Calculated properties

α-cristobalite SiO2(101) with 4.9 single silanols per nm², band of the bend of OH bonded to Si (mixed with the Si-O stretch of OH bonded to Si; one mode per cell) at the reacting site after the step O-H* + Ir(MeCp)(chd) → O-Ir(chd)* + MeCpH (chd = 1,3-cyclohexadiene), 1.6 nm² cell; DFT-PBEsol (remark: such values missed their lab check in r2SCAN+rVV10; the product may have lower forms); vibrational frequency in the harmonic approximation 876 cm-1